First-principles data

Crystal, Space group, Case, measured, Functional, Remark, Result
Ti2CN, Pmm2, "ε_[010] = -0.8%, uniaxial", -, PET-OMat-S (machine-learned potential), -, volume 10.2 A^3/atom
ordered InP0.5As0.5, P3m1, "17% unlike-species pairs, P3m1 ordering", -, r²SCAN+rVV10, doubtful: it includes the strain energy of another functional's geometry, formation energy from the elements -0.34 eV per atom
B1 MgO, -, -, -, PBE, -, harmonic average of the effective mass of holes over crystal directions 0.853 m_e
HfTa, P4/mmm, -, -, MACE-MPA-0 (machine-learned potential), -, volume 20.2 A^3/atom
NbP2, P6/mmm, -, -, PBEsol, -, theoretical energy band gap 0.00 eV
SrAl2HfO6, Imm2, "+3% biaxial strain in (100), no Poisson relaxation", -, vdW-DF2, -, theoretical energy band gap 4.08 eV
GeSi2O6, C2, +2.4% uniaxial strain along [100], -, PBEsol, -, maximum distance from O to its first-shell neighbors 1.745 angstrom; average lateral strain -0.502 %
Gd2IrGa3, P63/mmc, -, -, PBE+U, -, maximum spin magnetic moment on a single atom 6.990 μ_B
GeSb2S4, R3m, -, -, r2SCAN, doubtful: the gap is so narrow that the bands may be inverted, electron band mass 0.63 m_e
ordered In0.25Al0.75N, P3m1, -, -, GW (G0W0@PBE), -, theoretical direct band gap 2.587 eV
cotunnite-type SrH2, Pnma, -3.6% (001) biaxial strain, -, PBE, -, harmonic average of the effective mass of holes over crystal directions 2.584 m_e; elastic strain energy 9.968 meV/atom; avg. in-plane stress (+ = tension) -2.985 GPa
ordered Al0.75Ga0.25P, Cm, "ε_[010] = +2.4%, uniaxial", -, PBEsol, -, "elastic strain energy 4.425 meV/atom; uniaxial stress (+ tensile, − compressive) 2.906 GPa"
Ti2MoN3, P-3m1, -, -, rSCAN, -, electronic DOS in a window of about ±0.2 eV centered on the Fermi energy 0.499 states/eV per atom
SrCaPCl, P4/mmm, -, -, PBEsol, without LO-TO splitting, top zone-centre optical mode 251 cm⁻¹
ZrPdSe4, P2/m, -, -, rev-vdW-DF2, -, volume 22.6 A^3/atom
Ba2FeNbO6, P4/mmm, -, -, PET-OMat-S (machine-learned potential), not the ground state, bulk modulus 139 GPa
ordered Ta0.5Nb0.5O2, P-421m, -, -, PBE, -, volume 12.0 A^3/atom
PtSb, P63/mmc, wurtzite starting geometry, -, r2SCAN, doubtful, electronic DOS in a window of about ±0.2 eV centered on the Fermi energy 0.598 states/eV per atom; ⟨vF⟩ 7.330 10⁵ m/s
Nb3AsP2, C2, -, -, PET-OMAD-S (machine-learned potential), -, bulk modulus 170 GPa
BaAg2Se2, I4/mmm, -1% (001) biaxial strain, -, PBE, -, unit-cell parameter a 4.202 angstrom; unit-cell parameter c 14.28 angstrom; crystal density 6.732 g/cm^3; average nearest-neighbor distance ⟨dNN⟩ 2.922 angstrom; shortest Se–X distance (X in the first shell) 2.793 angstrom; maximum distance from Se to its first-shell neighbors 2.793 angstrom
K2PdCl4, P4/mmm, +1.2% (100) biaxial strain, -, PET-OMAD-S (machine-learned potential), -, elastic strain energy 0.791 meV/atom; avg. in-plane stress (+ = tension) 0.354 GPa
CaF2-type CoSi2, -, -, formation enthalpy = -102.9 kJ/mol, r2SCAN, doubtful: it includes the strain energy of another functional's geometry, formation energy from the elements -0.39 eV per atom
Pt3NbS4Se4, P3m1, -, -, PBE+D3(BJ), -, crystal density 8.172 g/cm^3; average nearest-neighbor distance ⟨dNN⟩ 2.492 angstrom; unit-cell parameter a 3.434 angstrom; unit-cell parameter c 22.34 angstrom; mean distance d_avg of the 6 nearest atoms from the Pt site 2.509 angstrom
Ba2PbTi3O9, P4/mmm, -, -, PBEsol, -, crystal density 6.894 g/cm^3; average nearest-neighbor distance ⟨dNN⟩ 2.134 angstrom; unit-cell parameter a 3.955 angstrom; unit-cell parameter c 11.85 angstrom; mean distance d_avg of the 12 nearest atoms from the Pb site 2.780 angstrom
ordered SrTi0.5Zr0.5O3, P4/mmm, -, -, HSE06, -, theoretical direct band gap 3.971 eV
Si2CN, R-3m, -, -, PBEsol, -, electronic DOS in a window of about ±0.2 eV centered on the Fermi energy 0.154 states/eV per atom; ⟨vF⟩ 11.06 10⁵ m/s
KSbS2, R-3m, -, -, PBE, -, elastic modulus C33 66.01 GPa; elastic modulus C44 24.40 GPa; νH 0.250; longitudinal acoustic velocity (polycrystalline average) 4.528 km/s; transverse elastic wave velocity in the polycrystal 2.614 km/s; Debye temperature ΘD from the average sound velocity 289.4 K
GeSi3, Cm, -2% uniaxial strain along [001], -, PBE, -, maximum distance from Ge to its first-shell neighbors 2.476 angstrom; average lateral strain 0.356 %
TaSn2Te6, P-3m1, -, -, PBE+D3(BJ), -, crystal density 7.602 g/cm^3; average nearest-neighbor distance ⟨dNN⟩ 2.912 angstrom; unit-cell parameter a 3.917 angstrom; unit-cell parameter c 19.46 angstrom; mean distance d_avg of the 3 nearest atoms from the Te site 2.917 angstrom
NbSnTe4, -, 2D form, -, r2SCAN, -, WF 5.17 eV
SrGa2, P6/mmm, -, -, PET-OMat-S (machine-learned potential), -, volume 26.4 A^3/atom
ordered GeS0.25Se0.25Te0.5, -, 2D form, -, LDA, doubtful, E_vac − E_VBM 4.80 eV